{"formula": "amorphous SiO2 slab bearing 4.1 surface Si-CH3 groups per nm²", "case": "Mo(CO)6 adsorbed, simulation cell cross-section 1.45 nm²", "xc": "transition-state theory on ωB97M-V//r2SCAN+rVV10", "remark": "not checked against measurements; one patch of a glass that a learned potential made; the slab may have a lower form", "Arrhenius activation energy of molecular desorption (250 °C) [eV]": 0.48, "log10 of the rate constant of molecular desorption in s⁻¹ (150 °C)": 11.0, "log10 of the rate constant of molecular desorption in s⁻¹ (250 °C)": 12.1, "log10 of the rate constant of molecular desorption in s⁻¹ (350 °C)": 12.8}
{"formula": "NH2/NH-terminated amorphous Si3N4 (4.3 NH2/nm², 4.3 NH/nm²)", "case": "MoCl5 adsorbed on a full inhibitor layer of HCOOH (bound by HCOOH + NH2* → CHO2* + NH3; 4.3 per nm²), simulation cell cross-section 1.16 nm²", "xc": "transition-state theory on optB88-vdW//r2SCAN+rVV10", "remark": "not checked against measurements; one patch of a glass that a learned potential made; the slab has a lower form; with estimated vibrations", "Arrhenius activation energy of molecular desorption (400 °C) [eV]": 1.14, "log10 of the rate constant of molecular desorption in s⁻¹ (250 °C)": 6.6, "log10 of the rate constant of molecular desorption in s⁻¹ (400 °C)": 9.1, "log10 of the rate constant of molecular desorption in s⁻¹ (550 °C)": 10.6}
{"formula": "O-precovered W(110) (θ = 0.5 ML, threefold hollows, 2×1 structure)", "case": "(cyclopentadienyl)tris(dimethylamido)hafnium adsorbed, simulation cell cross-section 1.13 nm²", "xc": "transition-state theory on r2SCAN+rVV10", "remark": "not checked against measurements; crowded by its periodic images", "Arrhenius activation energy of molecular desorption (250 °C) [eV]": 1.84, "log10 of the prefactor of molecular desorption in s⁻¹ (250 °C)": 24.0, "log10 of the rate constant of molecular desorption in s⁻¹ (150 °C)": 2.1, "log10 of the rate constant of molecular desorption in s⁻¹ (250 °C)": 6.3, "log10 of the rate constant of molecular desorption in s⁻¹ (350 °C)": 9.1, "log10 of the rate constant of molecular desorption in s⁻¹ (450 °C)": 11.1}
{"formula": "bare ruthenium(0001)", "case": "MoCl5 adsorbed on a full inhibitor layer of butylphosphonic acid (bound by BuPO3H2 → PC4H10O3* + ½ H2; 5.7 per nm²), simulation cell cross-section 1.57 nm²", "xc": "transition-state theory on r2SCAN+rVV10", "remark": "not checked against measurements; each molecule is taken to wait as the bound ion; the adsorbed precursor is ionized, so this holds only at about one per cell; the reference layer relaxed to a lower form; with estimated vibrations", "Arrhenius activation energy of molecular desorption (400 °C) [eV]": 1.73, "log10 of the prefactor of molecular desorption in s⁻¹ (400 °C)": 16.8, "log10 of the rate constant of molecular desorption in s⁻¹ (250 °C)": 0.1, "log10 of the rate constant of molecular desorption in s⁻¹ (400 °C)": 3.9, "log10 of the rate constant of molecular desorption in s⁻¹ (550 °C)": 6.2}